Simulation summary

hybrid DFT (HSE06) run on intermetallic Ta5Mo3 (space group C2/m, monoclinic), Nb_Ta (site 3 of 3), 1/15 substitution finished: ΔE_sub = 0.10 eV
hybrid DFT (HSE06) run on barium cadmium antimonide (Ba2Cd2Sb3) (space group C2/m, monoclinic), In_Cd (site 1 of 2), 1/8 substitution (remark: doubtful: it includes the strain energy of another functional's geometry) finished: ΔE_sub = 0.53 eV
hybrid DFT (HSE06) run on lead cadmium tin selenide (PbCdSn2Se4) (space group P2/m, monoclinic), I_Se (next to 1 Cd, 2 Pb and 3 Sn), 1/16 substitution (remark: doubtful: it includes the strain energy of another functional's geometry) finished: ΔE_sub = 0.68 eV
DFT (r2SCAN) run on rhodium tin sulfide (RhSnS) (space group P-1, triclinic), Sb_S, 1/12 substitution finished: ΔE_sub = 1.23 eV
DFT (r2SCAN) run on lutetium gold silicide (LuAuSi) (space group P-6m2, hexagonal), In_Si, 1/8 substitution finished: ΔE_sub = 0.40 eV
hybrid DFT (HSE06) run on AsHgP (space group R3m, rhombohedral), Sb_P, 1/16 substitution (remark: doubtful: it includes the strain energy of another functional's geometry) finished: ΔE_sub = 0.94 eV
OFR2 run on intermetallic Ti2NbSn (space group P4/mmm, tetragonal), Hf_Ti, 1/16 substitution (remark: doubtful: it includes the strain energy of another functional's geometry) finished: ΔE_sub = 0.23 eV
PET-MAD-S 1.6 (machine-learned potential) run on AtPSr2 (space group R-3m, rhombohedral), S_P, 1/7 substitution finished: ΔE_sub = -2.08 eV